First-principles data

Hf3RhN (space group Cmcm) by r²SCAN -> reflectivity (450 nm) 44 %, reflectivity (550 nm) 52 %, reflectivity (633 nm) 53 %, reflectivity (650 nm) 54 %